{"formula": "low-density a-InGaZnO4 (ρ = 5.53 g/cm³)", "case": "O atom (bonded to 4 In at 2.10 to 2.33 Å), quenched structure 8, no defects", "xc": "r2SCAN with semicore states", "remark": "such values missed their lab check; a learned potential made the glass", "quadrupole coupling C_Q of ¹⁷O [MHz]": 2.12}